Simulation summary

compound & case & functional & remark & defect level (+1/0) above E$_V$ of 4H-SiC [eV] \\
\hline
substitutional C on the Si site with added F near the SiO$_2$/4H-SiC{0001} interface & depth 0.8 Å in the 4H-SiC, SiO$_2$ on Si-face (0001), interface 1 & TASK & one site in one model; the same calculation in HSE06 missed its lab check & 0.89 \\